Calculated properties

crystal, symmetry, system, theory, calculated band gap E_g [eV]
WCrB2, Amm2, on the lattice of NbWB2, DFT (PBEsol), 0.0